First-principles data

formula & symmetry & theory & result \\
\hline
PbGa2O4 & Ama2 & HSE06 hybrid DFT & least vertical distance from the electrons' band to the next, near its edge, in HSE06, up to 5 eV 0.58 eV \\
C15 CaNi2 & Fd-3m, no. 227 & DFT (PBEsol) & mean linear thermal expansion at 300 K in the full quasi-harmonic approximation by PBEsol 14.6 10⁻⁶/K; share of the positive part of the expansion at 300 K that modes with a negative Grüneisen parameter cancel, by PBEsol 0.00 % \\
Se1 Te1 Zn2 & R3m, no. 160 & derived from AMSET without the carriers' screening of phonons (r²SCAN's bands fitted to HSE06's, with spin-orbit coupling), and from the phonons' Boltzmann equation (r²SCAN) & peak figure of merit with electrons at 600 K for the lattice scaled from 300 K 0.056 \\
As2 O1 Sr4 (1 1 0) & I4/mmm, no. 139 & r²SCAN+rVV10 & surface energy 0.75 J/m² \\